* Ca3PI3 [Pmm2]: PBEsol (remark: without LO-TO splitting) highest zone-center phonon frequency 290 cm⁻¹
* YPd6Sb [P4/mmm]: MACE-MPA-0 (machine-learned potential) (remark: without LO-TO splitting) highest zone-center phonon frequency 178 cm⁻¹
* Rb2NaCaF6 [Fm-3m], at 9 GPa: PET-OMAD-S (machine-learned potential) (remark: without LO-TO splitting) highest zone-center phonon frequency 536 cm⁻¹
* Cu2ZnGeTe4 [I-4]: PBEsol (remark: without LO-TO splitting) highest zone-center phonon frequency 211 cm⁻¹
* Ta2O5 [Cmmm]: r2SCAN (remark: without LO-TO splitting) highest zone-center phonon frequency 859 cm⁻¹
* RuSn2 [I4/mcm], biaxially strained by -1.6% in the (100) plane: HSE06 (remark: without LO-TO splitting) highest zone-center phonon frequency 253 cm⁻¹
* HfThI8 [I-4m2]: HSE06 (remark: without LO-TO splitting) highest zone-center phonon frequency 159 cm⁻¹
* cubic V3Si, uniaxial [110] strain of -3%: HSE06 (remark: without LO-TO splitting) highest zone-center phonon frequency 379 cm⁻¹